Computed values

PBEsol ΔSCF on r²SCAN+rVV10 geometries predicts that a Ta atom (bonded to 5 Cl, and to O of the surface) of intact adsorbed TaCl5 on clean a-InGaZnO4 slab (coverage 0.86 per nm²) (remark: its lab check passed, but had no case like this; one small patch, and a learned potential made the glass; partly dissociated, with a bond stretched by over 18%; its calibration, in a metal, may not carry over; a bond of the surface opens; less sure, as electrons probably drifted into a level that the hole pulls down; less sure for a transition metal in a compound) has a core-level Ta 4f7/2 binding energy (from the vacuum level of the adsorbate-free surface, calibrated to one measured line) of 32.11 eV. transition-state theory on optB88-vdW//r²SCAN+rVV10 predicts that the reaction OH* + tBuCOOH → O2CtBu* + H2O (tBuCOOH = pivalic acid) on methylated amorphous SiO2 as a model for SiOCH, with 2.8 Si–CH3 nm⁻² and 1.4 OH nm⁻² (1.45 nm² cell, gas at 10 Pa) (remark: r2SCAN+rVV10 missed its lab check on sticking probabilities; one patch of a glass that a learned potential made; the slab may have a lower form) has a Arrhenius activation energy of the reaction from the adsorbed state (250 °C) of 1.07 eV, a log10 of the rate constant of the reaction from the adsorbed state in s⁻¹ (250 °C) of 1.8, a log10 of the reverse rate constant in s⁻¹ (250 °C) of 7.2 and a log10 of the reaction probability per collision (250 °C) of -6.8.